- amorphous SiO2 with 4.1 Si-CH3 per nm², MoCl5 adsorbed, 1.45 nm² cell, gas at 10 Pa: transition-state theory on HSE06-D3(BJ)//r²SCAN+rVV10 (remark: not checked against measurements; one patch of a glass that a learned potential made; the slab may have a lower form) log₁₀ of the equilibrium fractional surface coverage of the undissociated molecule at 250 °C, reactions excluded -6.5